r2SCAN on r2SCAN+rVV10 geometries gives reacted HfI4 (split into HfI3 (on Ir) and I (on Ir)) on clean (111) surface of iridium (surface coverage 0.98 nm⁻²) (remark: other products may be lower) a work function with the adsorbate of 4.51 eV.

r2SCAN+rVV10 predicts that HCl on clean Mo(110) (not dissociated, surface concentration 0.89E14 cm-2) (remark: at best metastable, as a reacted form is lower in r2SCAN+rVV10) has a shortest bond from adsorbate Cl to surface Mo of 2.67 Å and a largest change in Cl-H bond length on adsorption of 0.017 Å.

r2SCAN+rVV10//rev-vdW-DF2 predicts that NH₂ adsorbed on N/Ti-terminated TiN(100) (1.07 nm² of surface per periodic cell) (remark: not checked against measurements) has a mean formation energy per adsorbate (12.1 per nm², against NH3(g) and H2(g)) of -0.38 eV.

ωB97M-V with measured sublimation enthalpies predicts that the reaction Ru(C6H6)(tmm)(g) + 4 (CH3)2NNH2(g) → Ru(s) + C6H6(g) + 4 CH3NCH2(g) + 4 HCN(g) + 7 H2(g) (tmm: trimethylenemethane) (remark: this method missed its lab check) has a reaction enthalpy at 298 K of 3.48 eV.

rev-vdW-DF2//r2SCAN+rVV10 gives the removal of one surface atom as H2O(g) on amorphous InGaZnO₄ with OH (rearranged, 5.2 HCl adsorbed per nm²) (simulation cell with a 1.16 nm² cross-section parallel to the surface) (remark: not checked against measurements; a rebuilt layer, which a real surface needn't reach; an upper bound; one patch of a glass that a learned potential made) a removal energy (at the easiest site found, with any ligands taken from the surface) of 0.76 eV.

DD-r2SCAN predicts that the point defect Si_C in β-carborundum (lowest-energy configuration for each charge state) (remark: not checked against measurements) has a relaxation volume (charge +1, Fermi level at the valence band top) of 14.7 Å³, a relaxation volume (charge +1, Fermi level at the conduction band bottom) of 14.4 Å³, a slope of the formation energy with tensile biaxial strain in the (001) plane (charge +1, Fermi level at the valence band top) of -289 meV/%, a slope of the formation energy with tensile strain under uniaxial stress along [110] (charge +1, Fermi level at the valence band top, minimum over orientations) of -181 meV/% and a slope of the formation energy with tensile strain under uniaxial stress along [110] (charge +1, Fermi level at the valence band top, maximum over orientations) of -125 meV/%.

optB88-vdW//rev-vdW-DF2 gives Mo(NH₂)Br₄* dissociation to Mo(NH)Br₄* and H* on the Mo/N termination of β-Mo₂N(001) (remark: the same calculation in rev-vdW-DF2 missed its lab check) an activation barrier from the adsorbed reactant of 1.35 eV.

r2SCAN molecular dynamics gives one impact of a neutral 25 eV Ar atom on rearranged form of amorphous SiO2 with F (incident along the normal, on a line that passes 0.81 Å from F at the top and 1.47 Å from Si 1.3 Å below the top, slab at 0 K, depths below the host's highest atom, negative above it) (remark: the total energy wasn't well conserved; one trajectory, not a mean; a learned potential made the glass) a kinetic energy of the slab (at 1.2 fs) of 0.00 eV, a kinetic energy of the slab (at 7.1 fs) of 0.00 eV, a kinetic energy of the slab (at 13.1 fs) of 0.06 eV, a kinetic energy of the slab (at 19.6 fs) of 2.32 eV, a kinetic energy of the slab (at 21.1 fs) of 3.74 eV and a kinetic energy of the slab (at 27.9 fs) of 10.13 eV.

HSE06 predicts that the point defect Ta_In in bixbyite indium sesquioxide (Wyckoff 24d, CN = 6 (O), d_avg = 2.19 Å, μi = μi(elemental phase)) (remark: a hybrid suits this metal reservoir poorly; not checked against measurements) has a formation energy with Fermi level in mid gap of -6.50 eV, a most stable charge with Fermi level in mid gap of 2 e and a formation energy with Fermi level at valence band top (charge +2) of -9.11 eV.

r2SCAN+rVV10//rev-vdW-DF2 predicts that SiCl₂N(CH₃)₂(a) → N(CH₃)₂(a) + SiCl₂(a), NiSi(111), Ni/Si termination (remark: the same calculation in rev-vdW-DF2 missed its lab check) has an activation barrier from the adsorbed reactant of 0.80 eV.

r2SCAN+rVV10 predicts that Be-substituted wurtzite Al₀.₆₇Sc₀.₃₃N, 6.25% on cation sites, with 2.08% of N sites vacant to compensate (stress-free, single Al₂₉Sc₁₆Be₃N₄₇ special quasirandom structure, lowest-barrier path found without constraints for polarization reversal in 48 formula units) has a volume per cation site (at the transition state) of 22.98 Å³, a c/a ratio (at the transition state) of 1.511 and a calculated band gap (at the transition state) of 2.3 eV.

r2SCAN gives N on O's site in amorphous In-Ga-Zn oxide (In:Ga:Zn = 10:1:1) (mean over sites, Fermi level at the conduction band minimum, against ½N2 and ½O2) (remark: a learned potential made the glass; not checked against measurements, and a related check on crystals missed; a single hole may be bound too weakly) a formation energy (charge 0) of 4.59 eV.

PBE0-D3(BJ)//ωB97X-D3(BJ) predicts that bond breaking in a free CuCl molecule to give neutral Cu and Cl atoms (remark: not checked against measurements) has a bond dissociation energy at 0 K of 3.62 eV.

r2SCAN+rVV10 predicts that wurtzite Zn₀.₆₇Mg₀.₃₃O doped with Y (8.33% of cation sites), charge-compensated by cation vacancies (4.17% of cation sites) (zero pressure, one Zn₂₆Mg₁₆Y₄O₄₈ SQS) (remark: not checked against measurements) has a lattice constant a of 3.266 Å and a lattice constant c of 5.166 Å.

LDA predicts that GaN (wurtzite), Lu content 4.17% of cation sites (zero pressure, one Ga₄₆Lu₂N₄₈ SQS) (remark: not checked against measurements) has an electromechanical coupling kt² of 2.1 %.

HSE06 on r2SCAN geometries predicts that a Zn atom (bonded to 4 O; to 5 O without the defect; 2.89 Å from the defect) at an O vacancy (charge 0; the missing O was bonded to 2 In and 1 Zn; nearest metals In at 1.6 Å, In at 2.3 Å, Ga at 2.8 Å, Zn at 2.9 Å and Ga at 3.4 Å) in non-crystalline In–Ga–Zn oxide with [In]:[Ga]:[Zn] = 3:2:1 (remark: such values missed their lab check; a learned potential made the glass) has a quadrupole coupling C_Q of ⁶⁷Zn of 43.7 MHz.

transition-state theory on CCSD(T)//ωB97M-V gives the gas-phase reaction Hf(vinyl)4 → HfH(vinyl)3 + C2H2 (remark: not checked against measurements; the saddle lies below the separated products) a log10 of the high-pressure rate constant in s⁻¹ (200 °C) of -6.3, a log10 of the high-pressure rate constant in s⁻¹ (300 °C) of -2.8 and a log10 of the high-pressure rate constant in s⁻¹ (400 °C) of -0.4.

harmonic transition-state theory on r2SCAN+rVV10//rev-vdW-DF2 gives the reaction SiF* + H* → HF* + Si* on Si-terminated C49-TiSi2(021) (axes a < c < b) (remark: the same calculation in rev-vdW-DF2 missed its lab check on barriers) a log10 of the forward rate constant in s⁻¹ (200 °C, per site at unit coverages) of -12.0, a log10 of the forward rate constant in s⁻¹ (300 °C, per site at unit coverages) of -7.6, a log10 of the forward rate constant in s⁻¹ (400 °C, per site at unit coverages) of -4.5 and a log10 of the backward rate constant in s⁻¹ (300 °C, per site at unit coverages) of 8.0.

TASK on r2SCAN geometries gives heavily aluminum-doped β-Ga₂O₃ (C2/m) with dopants occupying 4.17% of the gallium sites (1.6×10²¹ atoms/cm³) (neutral dopant in a periodic supercell, site coordinated by 6 O, undoped r2SCAN lattice parameters, Cs site symmetry, without SOC) (remark: not checked against measurements; another form is close in energy, and other methods may prefer it) a band velocity relative to the undoped band's (corrected for the array's band folding, conduction band, at the level that one electron per dopant would reach) of 0.99, a spectral weight kept by the unfolded band (conduction band, at the level that one electron per dopant would reach) of 99 %, a share of the band on Al (conduction band, at the level that one electron per dopant would reach) of 0.5 % and a share of the band on the replaced atom before doping (conduction band, at the level that one electron per dopant would reach) of 2.1 %.

r2SCAN-D4//ωB97X-D3(BJ) gives the gas-phase dissociative electron attachment e⁻ + Sn(CH2Ph)Cl3 → SnCl3⁻ + CH2Ph (remark: not checked against measurements) a thermochemical threshold energy at 0 K of -1.89 eV.

PBE0-D3(BJ)//ωB97X-D3(BJ) gives the gas-phase dissociative electron attachment e⁻ + ZrCl2(OMe) → ZrCl2⁻ + OCH3 (remark: not checked against measurements) a thermochemical threshold energy at 0 K of 3.81 eV.

B2GP-PLYP-D3(BJ)//ωB97X-D3(BJ) predicts that the gas-phase ion-pair formation e⁻ + AsO → As⁺ + O⁻ + e⁻ (remark: not checked against measurements; an atom's spin-orbit lowering may be too small) has a thermochemical threshold energy at 0 K of 13.22 eV.

transition-state theory on ωB97M-V//r2SCAN+rVV10 gives MoO2Cl2 adsorbed on a full inhibitor layer of 1,3-diisopropylimidazol-2-ylidene (bound by IiPr → IiPr*; 0.9 per nm²) on a-Al₂O₃ slab with 7.2 surface OH per nm² (cell footprint 1.11 nm²) (remark: not checked against measurements; one patch of a glass that a learned potential made; the slab has a lower form; with estimated vibrations) a Arrhenius activation energy of molecular desorption (400 °C) of 1.72 eV, a log10 of the rate constant of molecular desorption in s⁻¹ (250 °C) of 0.8, a log10 of the rate constant of molecular desorption in s⁻¹ (400 °C) of 4.5 and a log10 of the rate constant of molecular desorption in s⁻¹ (550 °C) of 6.9.

rev-vdW-DF2 gives c-[CH(Si)CHCHCHCH] adsorbed on CoSi₂(111) with Si termination a shortest bond from adsorbate Si to surface Si of 2.46 Å, a shortest bond from adsorbate Si to surface Co of 2.49 Å, a Si-C bond length within the adsorbate of 1.96 Å and a longest C-C bond length within the adsorbate of 1.48 Å.

scalar-relativistic r2SCAN predicts that the Cu + Cs system (two neutral atoms in free space) (most stable electronic state found within the spin-unrestricted approach) has an expectation value of S² (2.4 Å apart) of 0.00.

HSE06//r2SCAN+rVV10 gives the reaction H(surface) + HF(g) → F(surface) + H2(g) on Si(110), with one H on each top Si atom, after replacing 4.8 H per nm² by F (1.25 nm² cell) (remark: r2SCAN+rVV10 missed its lab check on metals) a mean reaction energy (from zero up to this coverage) of -0.80 eV and a mean reaction energy (from 2.4 per nm² up to this coverage) of -0.79 eV.

rev-vdW-DF2 gives Pd(111) with one Pd atom 2.3 Å below the surface replaced by O (optimized geometry has O off its nominal site) a height of O above the clean surface's top atoms of -0.79 Å, a displacement of O from the lattice site of 1.47 Å, a distance from O to the nearest Pd of 1.93 Å, a Bader charge of O of -0.66 e and a largest displacement of a host atom of 0.16 Å.

HSE06 + Boltzmann transport with a constant mean free path gives LiPtGa2 in Fm-3m (r2SCAN structure) (remark: not checked against measurements) a transverse orbital magnetoresistance Δρ/ρ (averaged over three axes, with field times mean free path at 100 T nm) of 0.88 %, a transverse orbital magnetoresistance Δρ/ρ (averaged over three axes, with field times mean free path at 1000 T nm) of 24 %, a longitudinal orbital magnetoresistance Δρ/ρ (averaged over three axes, with field times mean free path at 100 T nm) of 0.72 % and a longitudinal orbital magnetoresistance Δρ/ρ (averaged over three axes, with field times mean free path at 1000 T nm) of 19 %.

HSE06 gives the point defect S_O in monoclinic hafnium dioxide in P2₁/c (charge +1, spin 1/2, on the O site with 3 Hf at a mean 2.08 Å, about C1 symmetry, nucleus: Hf with 6 O at 2.06 to 2.17 Å and 1 S at 2.44 Å, 2.44 Å from the atom with the most spin) (remark: this charge is never the stable one; the isotropic part lacks core polarization) a principal ¹⁷⁷Hf hyperfine value (smallest in size) of -12.9 MHz, a principal ¹⁷⁷Hf hyperfine value (middle in size) of -13.4 MHz and a principal ¹⁷⁷Hf hyperfine value (largest in size) of -15.3 MHz.

r2SCAN gives tetragonal (P42/nmc) HfO2 with Ti on 9.38% of the cation sites (stress-free, one quasi-random Hf29Ti3O64 cell) (remark: not checked against measurements; the tetragonal cell is distorted, and is tetragonal only on average) a shortest edge of the pseudocubic cell of 5.039 Å, a middle edge of the pseudocubic cell of 5.058 Å and a longest edge of the pseudocubic cell of 5.235 Å.

r2SCAN+rVV10 gives the reaction O-H* + Ru(EtCp)(dmpd) → O-Ru(dmpd)* + EtCpH (Ru(EtCp)(dmpd) = (2,4-dimethylpentadienyl)(ethylcyclopentadienyl)ruthenium) on Cu2O(100) with 5.6 bridging OH per nm² (a model of copper's native oxide) (1.43 nm² cell) (remark: this method missed its lab check on barriers; a higher saddle may lie on the way; crowded by its periodic images) an activation barrier (from the adsorbed state) of 1.82 eV.

HSE06 on r2SCAN geometries predicts that an O atom (bonded to 2 In and 2 Zn; 3.25 Å from the defect) at an O vacancy holding one H (charge +1; as H on metal; the missing O was bonded to 2 In and 2 Zn; nearest metals Zn at 2.0 Å, Zn at 2.1 Å, In at 2.1 Å, In at 2.4 Å and Zn at 3.4 Å) in amorphous In-Zn mixed oxide with a molar In-to-Zn ratio of 1:2 (remark: such values missed their lab check; a learned potential made the glass) has a quadrupole coupling C_Q of ¹⁷O of -1.43 MHz.